Formula & Space group & System & Theory & Peak thermoelectric power factor per relaxation time at 300 K [×10¹⁰ W/(m K² s)] & Peak thermoelectric power factor per relaxation time at 600 K [×10¹⁰ W/(m K² s)] & Peak thermoelectric power factor per relaxation time at 900 K [×10¹⁰ W/(m K² s)] \\
\hline
Na2PtC2 & P-3m1, trigonal & electrons & HSE06+SOC & 7.5 & 20 & 36 \\